DFT results

| compound | space group | system | theory | remark | result | observed |
|---|---|---|---|---|---|---|
| RhCo11 | Pmm2 | at 10 GPa | GGA-PBEsol | - | DOS near E_F (about ±0.4 eV) 1.088 states/eV per atom; spin polarization ratio near the Fermi energy -23.82 %; largest single-site spin moment (m_max) 1.615 μ_B | - |
| WZrS2Te2 | Pm | +0.8% uniaxial strain along [010] | PBE+D3(BJ) | - | DOS near E_F (about ±0.4 eV) 0.326 states/eV per atom; energy relative to the unstrained structure 0.443 meV per atom; uniaxial tensile stress (negative in compression) 0.806 GPa | - |
| L12 MnZn3 | Pm-3m, no. 221 | antiferromagnetic order between adjacent (001) planes | RPBE | - | DOS near E_F (about ±0.4 eV) 0.430 states/eV per atom; largest single-site spin moment (m_max) 2.953 μ_B | MnZn3 (α): ordered moment = 2.5 μB (for Mn, neutron diffraction) |
| NbW3Si8 | Cmmm, no. 65 | - | WC | doubtful: the k-mesh, or the interpolation on it, may be too coarse | DOS near E_F (about ±0.4 eV) 0.236 states/eV per atom | - |
| NiCr2Se4 | Fd-3m | - | GGA-PBE | doubtful | DOS near E_F (about ±0.4 eV) 0.551 states/eV per atom; spin polarization ratio near the Fermi energy 56.71 %; largest single-site spin moment (m_max) 2.780 μ_B | - |
| NbMoAl10 | R-3, no. 148 | - | MS2 | - | DOS near E_F (about ±0.4 eV) 0.213 states/eV per atom | - |
| Y3Sc2InAs6 | P3m1 | - | r²SCAN+SOC | - | DOS near E_F (about ±0.4 eV) 0.136 states/eV per atom | - |
| NbW2MoS8 | P3m1, no. 156 | - | optB88-vdW | - | DOS near E_F (about ±0.4 eV) 0.195 states/eV per atom | - |
| HfZrVRe3 | P63mc | +3% biaxial strain in the (0001) plane, other dimensions held | DFT-LDA | - | DOS near E_F (about ±0.4 eV) 0.833 states/eV per atom | - |
| Hg5MnSe2Te4 | Cm, no. 8 | - | revTPSS | - | DOS near E_F (about ±0.4 eV) 0.040 states/eV per atom; spin polarization ratio near the Fermi energy 33.83 %; largest single-site spin moment (m_max) 4.277 μ_B | - |
| W2GeSi3 | Cmmm | - | GGA-PBEsol | - | DOS near E_F (about ±0.4 eV) 0.161 states/eV per atom; isotropic shear modulus μ (Hill approximation) 187.3 GPa; E_Hill 438.5 GPa | - |
| ordered YAlGe0.75Si0.25 | Amm2, no. 38 | +3% (001) biaxial strain, out-of-plane dimension fixed | GGA-PBE | - | DOS near E_F (about ±0.4 eV) 0.326 states/eV per atom | - |
| ordered Ta0.25Nb0.75Se2 | P2/m, no. 10 | - | GGA-PBE | - | DOS near E_F (about ±0.4 eV) 0.513 states/eV per atom | - |
| Co2Al13Zn | Amm2, no. 38 | - | LAK | - | DOS near E_F (about ±0.4 eV) 0.472 states/eV per atom | - |
| Fe3Pt3PdNi5 | Pm | +1.5% uniaxial strain along [100], other dimensions held | r²SCAN | - | DOS near E_F (about ±0.4 eV) 0.651 states/eV per atom; spin polarization ratio near the Fermi energy -54.24 %; largest single-site spin moment (m_max) 3.392 μ_B | - |
| manganese diselenide | Pa-3, no. 205 | FM spin arrangement | SCAN | - | DOS near E_F (about ±0.4 eV) 0.538 states/eV per atom; spin polarization ratio near the Fermi energy 9.30 %; largest single-site spin moment (m_max) 3.926 μ_B | MnSe2 (pyrite, Pa-3): ordered moment = 5 μB (for Mn) |
| ordered Si0.5Ge2.5C | P3m1, no. 156 | - | r²SCAN | - | DOS near E_F (about ±0.4 eV) 0.280 states/eV per atom | - |
| CsBiRe2O8 | P-3m1, no. 164 | biaxial ε_∥ = -3%, (0001) plane | r²SCAN | - | DOS near E_F (about ±0.4 eV) 0.426 states/eV per atom; energy relative to the unstrained structure 5.909 meV per atom; mean in-plane stress σ_∥ (positive = tensile) -1.484 GPa | - |
| Cu5FeSe6 | P3m1 | - | GGA-PBEsol | - | DOS near E_F (about ±0.4 eV) 0.604 states/eV per atom; spin polarization ratio near the Fermi energy -23.82 %; largest single-site spin moment (m_max) 1.603 μ_B | - |
| ordered NiGe0.125Si0.875 | Pm, no. 6 | - | r²SCAN | - | DOS near E_F (about ±0.4 eV) 0.271 states/eV per atom | - |
| HfTaNb2N4 | P3m1, no. 156 | ordered P3m1 structure with 10% unlike-atom pairs | r²SCAN | doubtful: the average over energy may be far from the value at the Fermi level itself, and can even change the other way | DOS near E_F (about ±0.4 eV) 0.228 states/eV per atom | - |
| Ti3V3Al2C4 | P3m1, no. 156 | with the lattice vectors of Ti3Ta3Al2C4 | r²SCAN | - | DOS near E_F (about ±0.4 eV) 0.471 states/eV per atom | - |
| La4Sb3 | I-43d | -2.4% uniaxial strain along [111], other dimensions held | GGA-PBE | - | DOS near E_F (about ±0.4 eV) 0.931 states/eV per atom; energy relative to the unstrained structure 5.212 meV per atom; uniaxial tensile stress (negative in compression) -2.191 GPa | - |
| Cu2CoSiS4 | I-42m | at 5 GPa | TPSS | - | DOS near E_F (about ±0.4 eV) 0.271 states/eV per atom; largest single-site spin moment (m_max) 1.990 μ_B | - |